Relaxed structures from a DFT study of SiH3Cl adsorbed on Ni-terminated δ-Ni2Si(100) (axes b < a < c) precovered with 5.7 CO per nm²

They can include metastable forms and reference structures, such as a clean host or a free molecule. Learned potentials proposed many of the starting structures, and made any amorphous part.

A slab (C6ClH3Ni48O6Si25), relaxed in rev-vdW-DF2 with the first 32 atoms held:
89
Lattice="10.2355 0 0 -0.551 10.2207 0 0 0 27.5" pbc="T T F"
Ni 0.311 1.679 6
Ni 7.85 4.234 6
Ni 5.154 6.789 6
Ni 2.457 9.344 6
Ni 4.737 0.949 6.646
Ni 2.041 3.504 6.646
Ni 9.58 6.059 6.646
Ni 6.883 8.614 6.646
Si 9.008 0.055 6.872
Si 6.311 2.61 6.872
Si 3.615 5.165 6.872
Si 0.918 7.72 6.872
Si 2.542 1.332 7.232
Si -0.155 3.887 7.232
Si 7.384 6.443 7.232
Si 4.687 8.998 7.232
Ni 8.507 2.226 7.459
Ni 5.81 4.782 7.459
Ni 3.114 7.337 7.459
Ni 0.417 9.892 7.459
Ni 6.777 0.401 8.104
Ni 4.081 2.956 8.104
Ni 1.384 5.511 8.104
Ni 8.923 8.067 8.104
Ni 0.762 2.154 8.508
Ni 8.3 4.709 8.508
Ni 5.604 7.264 8.508
Ni 2.907 9.819 8.508
Ni 9.268 0.329 9.154
Ni 6.571 2.884 9.154
Ni 3.874 5.439 9.154
Ni 1.178 7.994 9.154
Si 5.006 1.231 9.301
Si 2.306 3.789 9.305
Si 9.848 6.336 9.296
Si 7.149 8.898 9.296
Si 8.749 2.481 9.738
Si 6.054 5.039 9.745
Si 3.362 7.597 9.731
Si 0.661 10.152 9.74
Ni 2.791 1.601 9.889
Ni 0.089 4.143 9.896
Ni 7.635 6.704 9.884
Ni 4.934 9.259 9.895
Ni 1.864 6.005 10.626
Ni 9.383 8.568 10.646
Ni 7.248 0.899 10.656
Ni 4.553 3.453 10.659
Ni 0.237 1.609 11.081
Ni 7.785 4.149 11.084
Ni 5.057 6.7 11.121
Ni 2.38 9.258 11.097
Ni 4.664 0.864 11.494
Ni 1.97 3.443 11.511
Ni 9.513 5.981 11.495
Ni 6.805 8.537 11.488
Si 2.46 1.256 12.145
Si 6.197 2.486 12.141
Si 3.51 5.053 12.15
Si 7.303 6.36 12.141
Si 0.81 7.612 12.086
Si 8.344 10.154 12.136
Si 10.017 3.82 12.184
Si 4.593 8.893 12.168
Ni 8.455 2.166 12.601
Ni 5.767 4.715 12.61
Ni 0.359 9.839 12.599
Ni 3.042 7.276 12.652
Ni 6.647 0.257 12.972
Ni 3.956 2.822 12.977
Ni 1.293 5.425 12.968
Ni 8.8 7.932 12.966
H 3.352 7.775 14.095
C 8.68 2.335 14.349
C 6.187 4.792 14.333
C 0.49 10.145 14.34
H 1.013 5.286 14.495
C 3.834 2.484 14.714
Si 2.151 6.608 14.682
C 8.55 7.743 14.709
C 5.87 10.214 14.709
O 6.534 4.793 15.429
H 1.307 7.562 15.445
O 1.096 0.155 15.466
O 8.83 2.431 15.485
O 3.768 2.209 15.828
O 8.365 7.623 15.837
O 5.702 10.011 15.828
Cl 3.39 5.719 16.085

A slab (C6ClH3Ni48O6Si25), relaxed in rev-vdW-DF2 with the first 32 atoms held:
89
Lattice="10.2355 0 0 -0.551 10.2207 0 0 0 27.5" pbc="T T F"
Ni 0.311 1.679 6
Ni 7.85 4.234 6
Ni 5.154 6.789 6
Ni 2.457 9.344 6
Ni 4.737 0.949 6.646
Ni 2.041 3.504 6.646
Ni 9.58 6.059 6.646
Ni 6.883 8.614 6.646
Si 9.008 0.055 6.872
Si 6.311 2.61 6.872
Si 3.615 5.165 6.872
Si 0.918 7.72 6.872
Si 2.542 1.332 7.232
Si -0.155 3.887 7.232
Si 7.384 6.443 7.232
Si 4.687 8.998 7.232
Ni 8.507 2.226 7.459
Ni 5.81 4.782 7.459
Ni 3.114 7.337 7.459
Ni 0.417 9.892 7.459
Ni 6.777 0.401 8.104
Ni 4.081 2.956 8.104
Ni 1.384 5.511 8.104
Ni 8.923 8.067 8.104
Ni 0.762 2.154 8.508
Ni 8.3 4.709 8.508
Ni 5.604 7.264 8.508
Ni 2.907 9.819 8.508
Ni 9.268 0.329 9.154
Ni 6.571 2.884 9.154
Ni 3.874 5.439 9.154
Ni 1.178 7.994 9.154
Si 2.299 3.777 9.242
Si 5.008 1.235 9.323
Si 9.851 6.345 9.323
Si 7.153 8.899 9.308
Si 8.747 2.475 9.745
Si 6.062 5.042 9.732
Si 3.36 7.602 9.732
Si 0.653 10.145 9.745
Ni 2.788 1.579 9.885
Ni 0.079 4.146 9.885
Ni 7.643 6.707 9.895
Ni 4.938 9.271 9.895
Ni 4.571 3.432 10.629
Ni 1.833 6.026 10.63
Ni 7.242 0.906 10.68
Ni 9.402 8.558 10.68
Ni 0.197 1.557 11.146
Ni 7.772 4.152 11.086
Ni 5.103 6.736 11.07
Ni 2.38 9.262 11.086
Ni 1.947 3.405 11.402
Ni 4.636 0.898 11.536
Ni 9.535 5.955 11.536
Ni 6.821 8.548 11.502
Si 3.543 5.09 11.973
Si 7.317 6.353 12.146
Si 4.602 8.926 12.146
Si 2.428 1.236 12.161
Si 6.156 2.494 12.173
Si 9.991 3.768 12.161
Si 0.811 7.558 12.174
Si 8.34 10.152 12.192
Ni 8.406 2.167 12.635
Ni 5.755 4.726 12.587
Ni 3.062 7.278 12.586
Ni 0.364 9.788 12.635
Ni 3.812 2.93 12.944
Ni 1.373 5.242 12.945
Ni 6.635 0.259 12.998
Ni 8.789 7.917 12.998
C 5.934 4.951 14.334
C 3.285 7.464 14.334
C 8.356 2.454 14.386
H 3.77 2.697 14.449
H 1.144 5.187 14.45
C 0.662 9.751 14.385
Si 2.469 3.955 14.54
C 8.541 7.659 14.734
C 5.838 10.216 14.733
O 8.224 2.652 15.51
O 6.068 5.099 15.467
O 3.432 7.601 15.466
O 0.873 9.629 15.508
Cl 1.246 2.664 15.632
H 3.218 4.745 15.554
O 8.366 7.485 15.856
O 5.674 10.029 15.855

A slab (C6ClH3Ni48O6Si25), relaxed in rev-vdW-DF2 with the first 32 atoms held:
89
Lattice="10.2355 0 0 -0.551 10.2207 0 0 0 27.5" pbc="T T F"
Ni 0.311 1.679 6
Ni 7.85 4.234 6
Ni 5.154 6.789 6
Ni 2.457 9.344 6
Ni 4.737 0.949 6.646
Ni 2.041 3.504 6.646
Ni 9.58 6.059 6.646
Ni 6.883 8.614 6.646
Si 9.008 0.055 6.872
Si 6.311 2.61 6.872
Si 3.615 5.165 6.872
Si 0.918 7.72 6.872
Si 2.542 1.332 7.232
Si -0.155 3.887 7.232
Si 7.384 6.443 7.232
Si 4.687 8.998 7.232
Ni 8.507 2.226 7.459
Ni 5.81 4.782 7.459
Ni 3.114 7.337 7.459
Ni 0.417 9.892 7.459
Ni 6.777 0.401 8.104
Ni 4.081 2.956 8.104
Ni 1.384 5.511 8.104
Ni 8.923 8.067 8.104
Ni 0.762 2.154 8.508
Ni 8.3 4.709 8.508
Ni 5.604 7.264 8.508
Ni 2.907 9.819 8.508
Ni 9.268 0.329 9.154
Ni 6.571 2.884 9.154
Ni 3.874 5.439 9.154
Ni 1.178 7.994 9.154
Si 5.008 1.231 9.299
Si 2.311 3.788 9.3
Si 9.849 6.344 9.3
Si 7.15 8.9 9.299
Si 8.752 2.486 9.714
Si 6.058 5.031 9.749
Si 3.355 7.592 9.741
Si 0.653 10.153 9.749
Ni 2.792 1.593 9.882
Ni 0.091 4.147 9.88
Ni 7.631 6.706 9.882
Ni 4.933 9.257 9.887
Ni 7.251 0.901 10.645
Ni 4.549 3.445 10.66
Ni 1.853 6.006 10.654
Ni 9.386 8.56 10.659
Ni 0.17 1.581 11.14
Ni 7.76 4.087 11.141
Ni 5.069 6.694 11.097
Ni 2.367 9.254 11.097
Ni 4.659 0.865 11.489
Ni 1.944 3.408 11.485
Ni 9.49 5.957 11.485
Ni 6.804 8.531 11.489
Si 2.434 1.224 12.137
Si 9.964 3.764 12.137
Si 3.485 5.027 12.144
Si 7.282 6.329 12.137
Si 0.788 7.583 12.144
Si 6.196 2.471 12.158
Si 4.604 8.91 12.157
Si 8.325 10.152 12.157
Ni 5.734 4.701 12.627
Ni 3.05 7.27 12.605
Ni 0.341 9.811 12.626
Ni 8.408 2.121 12.771
Ni 6.652 0.268 12.968
Ni 3.925 2.799 12.966
Ni 1.238 5.357 12.96
Ni 8.775 7.902 12.967
C 3.265 7.497 14.347
H 5.628 9.991 14.324
C 5.885 4.933 14.379
C 0.564 9.976 14.377
C 3.64 2.587 14.7
C 1.093 5.198 14.719
C 8.581 7.601 14.7
Si 7.423 1.077 14.9
Cl 8.979 2.716 14.944
O 5.963 5.085 15.516
O 3.408 7.647 15.479
O 0.712 10.062 15.515
H 8.213 0.119 15.719
H 6.428 1.816 15.722
O 3.426 2.452 15.822
O 8.459 7.377 15.821
O 1.032 5.129 15.865

A slab (C6ClH3Ni48O6Si25), relaxed in rev-vdW-DF2 with the first 32 atoms held:
89
Lattice="10.2355 0 0 -0.551 10.2207 0 0 0 27.5" pbc="T T F"
Ni 0.311 1.679 6
Ni 7.85 4.234 6
Ni 5.154 6.789 6
Ni 2.457 9.344 6
Ni 4.737 0.949 6.646
Ni 2.041 3.504 6.646
Ni 9.58 6.059 6.646
Ni 6.883 8.614 6.646
Si 9.008 0.055 6.872
Si 6.311 2.61 6.872
Si 3.615 5.165 6.872
Si 0.918 7.72 6.872
Si 2.542 1.332 7.232
Si -0.155 3.887 7.232
Si 7.384 6.443 7.232
Si 4.687 8.998 7.232
Ni 8.507 2.226 7.459
Ni 5.81 4.782 7.459
Ni 3.114 7.337 7.459
Ni 0.417 9.892 7.459
Ni 6.777 0.401 8.104
Ni 4.081 2.956 8.104
Ni 1.384 5.511 8.104
Ni 8.923 8.067 8.104
Ni 0.762 2.154 8.508
Ni 8.3 4.709 8.508
Ni 5.604 7.264 8.508
Ni 2.907 9.819 8.508
Ni 9.268 0.329 9.154
Ni 6.571 2.884 9.154
Ni 3.874 5.439 9.154
Ni 1.178 7.994 9.154
Si 5.003 1.226 9.308
Si 2.3 3.781 9.301
Si 9.842 6.333 9.301
Si 7.146 8.895 9.312
Si 6.06 5.044 9.724
Si 0.665 10.156 9.723
Si 8.721 2.451 9.814
Si 3.334 7.569 9.792
Ni 2.799 1.606 9.899
Ni 0.061 4.115 9.9
Ni 7.644 6.717 9.899
Ni 4.913 9.235 9.898
Ni 7.17 0.814 10.577
Ni 1.772 5.921 10.551
Ni 4.577 3.472 10.665
Ni 9.41 8.596 10.672
Ni 5.191 6.746 11.046
Ni 2.409 9.378 11.047
Ni 0.336 1.599 11.091
Ni 7.776 4.256 11.083
Ni 4.703 0.91 11.513
Ni 1.992 3.467 11.507
Ni 9.545 6.011 11.507
Ni 6.847 8.583 11.52
Si 3.537 5.087 12.123
Si 0.844 7.638 12.123
Si 2.499 1.297 12.177
Ni 8.472 2.193 12.245
Si 6.229 2.54 12.187
Si -0.188 3.858 12.219
Si 7.351 6.399 12.176
Ni 3.085 7.306 12.196
Si 4.656 8.965 12.211
Si 8.39 10.192 12.207
Ni 5.777 4.785 12.64
Ni 0.425 9.856 12.651
Ni 1.355 5.481 12.947
Ni 6.728 0.358 12.966
Ni 3.987 2.869 12.993
Ni 8.84 7.966 12.997
C 5.747 5.226 14.358
C 0.887 9.839 14.358
C 6.577 0.303 14.727
C 3.803 2.678 14.743
C 1.363 5.484 14.714
C 8.652 7.744 14.745
H 0.755 2.439 14.961
O 5.657 5.555 15.456
O 1.227 9.774 15.458
Cl 8.431 3.629 15.56
O 6.457 0.272 15.871
H 9.349 0.906 15.928
O 3.679 2.549 15.879
O 1.388 5.492 15.865
O 8.523 7.597 15.878
Si 9.938 2.267 16
H 0.226 2.57 17.355

A slab (C6ClH3Ni48O6Si25), relaxed in rev-vdW-DF2 with the first 32 atoms held:
89
Lattice="10.2355 0 0 -0.551 10.2207 0 0 0 27.5" pbc="T T F"
Ni 0.311 1.679 6
Ni 7.85 4.234 6
Ni 5.154 6.789 6
Ni 2.457 9.344 6
Ni 4.737 0.949 6.646
Ni 2.041 3.504 6.646
Ni 9.58 6.059 6.646
Ni 6.883 8.614 6.646
Si 9.008 0.055 6.872
Si 6.311 2.61 6.872
Si 3.615 5.165 6.872
Si 0.918 7.72 6.872
Si 2.542 1.332 7.232
Si -0.155 3.887 7.232
Si 7.384 6.443 7.232
Si 4.687 8.998 7.232
Ni 8.507 2.226 7.459
Ni 5.81 4.782 7.459
Ni 3.114 7.337 7.459
Ni 0.417 9.892 7.459
Ni 6.777 0.401 8.104
Ni 4.081 2.956 8.104
Ni 1.384 5.511 8.104
Ni 8.923 8.067 8.104
Ni 0.762 2.154 8.508
Ni 8.3 4.709 8.508
Ni 5.604 7.264 8.508
Ni 2.907 9.819 8.508
Ni 9.268 0.329 9.154
Ni 6.571 2.884 9.154
Ni 3.874 5.439 9.154
Ni 1.178 7.994 9.154
Si 5.003 1.229 9.295
Si 2.304 3.784 9.305
Si 9.839 6.334 9.306
Si 7.148 8.891 9.301
Si 8.739 2.481 9.735
Si 6.052 5.027 9.735
Si 3.344 7.573 9.797
Si 0.64 10.135 9.797
Ni 2.793 1.598 9.893
Ni 0.073 4.129 9.896
Ni 7.613 6.683 9.897
Ni 4.939 9.262 9.894
Ni 1.768 5.935 10.564
Ni 9.326 8.473 10.564
Ni 7.272 0.909 10.675
Ni 4.561 3.478 10.676
Ni 0.242 1.696 11.077
Ni 7.784 4.165 11.084
Ni 5.174 6.719 11.077
Ni 2.492 9.381 11.054
Ni 4.721 0.929 11.498
Ni 2.003 3.459 11.508
Ni 9.517 5.995 11.512
Ni 6.841 8.574 11.504
Si 2.487 1.287 12.176
Si 6.237 2.528 12.165
Si -0.195 3.854 12.189
Si 3.537 5.082 12.166
Si 7.348 6.401 12.19
Ni 3.06 7.298 12.232
Si 0.817 7.614 12.186
Si 4.648 8.94 12.181
Ni 0.38 9.837 12.234
Si 8.377 10.194 12.168
Ni 8.486 2.21 12.637
Ni 5.792 4.756 12.637
Ni 6.683 0.304 12.999
Ni 3.988 2.851 13
Ni 1.337 5.446 12.956
Ni 8.859 8.014 12.953
C 8.683 2.462 14.381
C 6.002 4.959 14.385
C 6.484 0.096 14.749
C 3.778 2.582 14.737
C 1.304 5.373 14.725
C 8.827 7.932 14.721
O 8.796 2.63 15.513
O 6.137 5.077 15.521
O 3.619 2.381 15.859
O 1.299 5.321 15.873
O 8.82 7.875 15.869
O 5.798 10.174 15.882
H 0.778 0.849 16.587
H 1.548 9.26 17.537
Si 1.237 0.211 17.853
H 1.969 1.193 18.692
Cl 9.256 9.775 18.882

A slab (C6ClH3Ni48O6Si25), relaxed in rev-vdW-DF2 with the first 32 atoms held:
89
Lattice="10.2355 0 0 -0.551 10.2207 0 0 0 27.5" pbc="T T F"
Ni 0.311 1.679 6
Ni 7.85 4.234 6
Ni 5.154 6.789 6
Ni 2.457 9.344 6
Ni 4.737 0.949 6.646
Ni 2.041 3.504 6.646
Ni 9.58 6.059 6.646
Ni 6.883 8.614 6.646
Si 9.008 0.055 6.872
Si 6.311 2.61 6.872
Si 3.615 5.165 6.872
Si 0.918 7.72 6.872
Si 2.542 1.332 7.232
Si -0.155 3.887 7.232
Si 7.384 6.443 7.232
Si 4.687 8.998 7.232
Ni 8.507 2.226 7.459
Ni 5.81 4.782 7.459
Ni 3.114 7.337 7.459
Ni 0.417 9.892 7.459
Ni 6.777 0.401 8.104
Ni 4.081 2.956 8.104
Ni 1.384 5.511 8.104
Ni 8.923 8.067 8.104
Ni 0.762 2.154 8.508
Ni 8.3 4.709 8.508
Ni 5.604 7.264 8.508
Ni 2.907 9.819 8.508
Ni 9.268 0.329 9.154
Ni 6.571 2.884 9.154
Ni 3.874 5.439 9.154
Ni 1.178 7.994 9.154
Si 5.002 1.224 9.306
Si 2.301 3.783 9.306
Si 9.844 6.334 9.303
Si 7.143 8.893 9.305
Si 6.059 5.045 9.725
Si 0.666 10.155 9.726
Si 8.724 2.455 9.801
Si 3.33 7.565 9.802
Ni 2.801 1.607 9.898
Ni 0.065 4.12 9.902
Ni 7.643 6.717 9.898
Ni 4.906 9.23 9.904
Ni 7.168 0.814 10.564
Ni 1.775 5.924 10.567
Ni 4.575 3.479 10.671
Ni 9.418 8.588 10.669
Ni 0.345 1.621 11.065
Ni 7.79 4.263 11.064
Ni 5.186 6.728 11.068
Ni 2.397 9.373 11.066
Ni 4.706 0.908 11.513
Ni 1.999 3.472 11.512
Ni 9.549 6.018 11.509
Ni 6.841 8.581 11.512
Si 2.505 1.293 12.173
Ni 8.479 2.196 12.216
Si 6.237 2.536 12.161
Si -0.185 3.858 12.22
Si 3.544 5.085 12.167
Si 7.348 6.402 12.173
Ni 3.085 7.306 12.219
Si 0.843 7.646 12.165
Si 4.658 8.968 12.222
Si 8.386 10.195 12.16
Ni 0.403 9.879 12.646
Ni 5.798 4.767 12.65
Ni 6.744 0.367 12.959
Ni 3.992 2.862 12.995
Ni 1.347 5.476 12.963
Ni 8.834 7.972 12.993
C 6.027 4.969 14.397
C 0.596 10.109 14.393
C 6.718 0.348 14.729
C 3.771 2.67 14.742
C 1.315 5.428 14.732
C 8.599 7.794 14.74
O 1.258 0.031 15.529
O 6.17 5.083 15.533
O 6.715 0.353 15.878
O 3.611 2.544 15.873
O 1.305 5.401 15.882
O 8.425 7.688 15.872
H 8.992 3.898 17.37
Si 9.423 4.151 18.773
H 0.602 3.737 18.959
Cl 9.276 6.181 19.136
H 8.534 3.433 19.721

A slab (C6Ni48O6Si24), relaxed in rev-vdW-DF2 with the first 32 atoms held:
84
Lattice="10.2355 0 0 -0.551 10.2207 0 0 0 27.5" pbc="T T F"
Ni 0.311 1.679 6
Ni 7.85 4.234 6
Ni 5.154 6.789 6
Ni 2.457 9.344 6
Ni 4.737 0.949 6.646
Ni 2.041 3.504 6.646
Ni 9.58 6.059 6.646
Ni 6.883 8.614 6.646
Si 9.008 0.055 6.872
Si 6.311 2.61 6.872
Si 3.615 5.165 6.872
Si 0.918 7.72 6.872
Si 2.542 1.332 7.232
Si -0.155 3.887 7.232
Si 7.384 6.443 7.232
Si 4.687 8.998 7.232
Ni 8.507 2.226 7.459
Ni 5.81 4.782 7.459
Ni 3.114 7.337 7.459
Ni 0.417 9.892 7.459
Ni 6.777 0.401 8.104
Ni 4.081 2.956 8.104
Ni 1.384 5.511 8.104
Ni 8.923 8.067 8.104
Ni 0.762 2.154 8.508
Ni 8.3 4.709 8.508
Ni 5.604 7.264 8.508
Ni 2.907 9.819 8.508
Ni 9.268 0.329 9.154
Ni 6.571 2.884 9.154
Ni 3.874 5.439 9.154
Ni 1.178 7.994 9.154
Si 5.004 1.232 9.3
Si 2.302 3.788 9.321
Si 9.85 6.335 9.32
Si 7.152 8.895 9.3
Si 8.739 2.472 9.745
Si 6.061 5.036 9.734
Si 0.657 10.157 9.734
Si 3.345 7.581 9.795
Ni 2.793 1.603 9.895
Ni 0.068 4.122 9.906
Ni 7.642 6.708 9.894
Ni 4.934 9.258 9.893
Ni 1.789 5.938 10.515
Ni 7.248 0.897 10.663
Ni 4.546 3.493 10.677
Ni 9.434 8.56 10.678
Ni 0.237 1.611 11.08
Ni 7.786 4.157 11.079
Ni 5.173 6.712 11.081
Ni 2.377 9.359 11.082
Ni 4.687 0.895 11.497
Ni 1.978 3.437 11.53
Ni 9.518 5.992 11.529
Ni 6.834 8.56 11.497
Si 6.208 2.509 12.14
Si 8.362 10.167 12.141
Si 2.471 1.277 12.164
Si -0.205 3.833 12.209
Si 3.516 5.063 12.211
Si 7.333 6.368 12.162
Ni 3.053 7.272 12.219
Si 0.821 7.616 12.211
Si 4.618 8.924 12.173
Ni 8.46 2.178 12.595
Ni 5.786 4.735 12.633
Ni 0.371 9.865 12.634
Ni 1.313 5.436 12.859
Ni 6.665 0.281 12.985
Ni 3.974 2.833 13.002
Ni 8.807 7.951 13.002
C 8.634 2.38 14.344
C 6.013 4.919 14.379
C 0.527 10.115 14.38
C 6.457 0.041 14.728
C 3.845 2.533 14.743
C 8.535 7.784 14.744
O 1.154 0.063 15.515
O 8.738 2.506 15.483
O 6.165 5.017 15.515
O 3.761 2.319 15.87
O 8.344 7.667 15.872
O 5.763 10.093 15.856
